Simulation summary

formula  symmetry  case  measured  functional  remark  result
diamond-cubic Ge  Fd-3m  S on Ge's site, in its lowest form at each charge  Ge (Fd-3m): defect level below the conduction band = 280 meV, or 0.28 eV (for S, substitutional double donor, neutral state D0 (0/+))  HSE  -  transition level above valence band (+2/+1) 0.23 eV; pressure coefficient of the transition level's height above the valence band (+2/+1) 8 meV/GPa; pressure coefficient of the transition level's depth below the conduction band (+2/+1) 43 meV/GPa
aqueous cleavage of the Si-O bond of SiF-O at a corner of the prism Si6O9, on the edge between its two triangles, whose other corners bear H (a cluster model of SiO2) by HF2⁻  -  1 M etchant, 3 more waters treated explicitly, associative channel  -  ωB97M-V/C-PCM//B3LYP-D4  this method missed its lab check  Gibbs energy of the reactant complex relative to the separated reactants (25 °C) 35.6 kJ/mol; Gibbs energy of the first transition state relative to the separated reactants (Si-F forms, 25 °C) 41.4 kJ/mol; Gibbs energy of the first intermediate relative to the separated reactants (adduct, 25 °C) 14.0 kJ/mol; Gibbs energy of the second transition state relative to the separated reactants (Si-F forms and H transfer, 25 °C) 27.4 kJ/mol; Gibbs energy of the second intermediate relative to the separated reactants (adduct, 25 °C) 26.5 kJ/mol; Gibbs energy of the third intermediate relative to the separated reactants (adduct, 25 °C) 3.7 kJ/mol